Calculations on a carbon atom occupying a phosphorus lattice site in Li4SrP2 (R-3m, #166) (in the growth environment that most promotes this defect) with r2SCAN with HSE06 band edges yield an E_form (EF at midgap) of 2.40 eV.
With hybrid DFT (HSE06), we obtain for a dysprosium atom occupying a cadmium lattice site in Cd2SnSiAs4 (I-4, #82) (direct coordinates 0 0.5 0.25, Wyckoff symbol 2c) (remark: 4f levels left out) a (1+/0) level relative to the valence band maximum of 0.91 eV and a (1+/0) level's depth below the conduction band minimum of 0.00 eV.
Calculations on a cadmium-on-zinc antisite defect in Cd2ZnTe3 (Cc, #9) (in the growth environment that most promotes this defect) with r2SCAN+rVV10 with HSE06 band edges yield an E_form (EF at midgap) of 0.04 eV.
With DFT (r2SCAN), we obtain for the (1 0 3) face of LaCu2Ge2 (I4/mmm, #139) (top layer Cu, then Ge) a vacuum work function of 3.89 eV.
With hybrid DFT (HSE06), we obtain for Be on Ga's site next to a vacancy of In in CuAu-I ordered InGaAs2 (P-4m2) (an ordered alloy) (remark: Be_Ga–v_In(0) can rearrange into a lower defect; the host may rearrange around Be_Ga–v_In(0); Be_Ga–v_In can rearrange into a lower defect; v_In can rearrange into a lower defect) a binding energy Eb (Be_Ga′ + V_In^× + h⁺ -> (Be_Ga-V_In)^×, isolated defects minus complex) of 0.93 eV.
Calculations on the hydrogen interstitial in Cd3(AsO4)2 (P21/c, #14) with hybrid DFT (HSE06) yield a (1+/0) level relative to the valence band maximum of 3.47 eV and a (1+/0) level's depth below the conduction band minimum of 0.04 eV.
Calculations on a configurationally random alloy of Mo0.381Hf0.619S2 (P-3m1, #164) with r2SCAN+rVV10 yield a mean abs. μ_spin in Mo spheres of 0.50 μ_B.
With DFT (r2SCAN), we obtain for the (1 1 0) face of L21 Rh2MnAl (top layer Rh2MnAl, then Rh2MnAl) a tensile surface stress τ averaged over in-plane directions of 2.6 N/m.